Computed values

Formula & Case & Method & Remark & E$_{t}$ − E$_{v}$ (+1/0), 4H-SiC [eV] \\
\hline
regular near-interface C-C bond in SiO$_{2}$/polar-face 4H-SiC (model 4) & 1.1 Å into the 4H-SiC from interface 1, the Si face, (0001), of 4H-SiC against SiO2 & HISS & one site in one model; one charge is only metastable; the defect moves or rebonds away from this site; the same calculation in HSE06 missed its lab check & -0.63 \\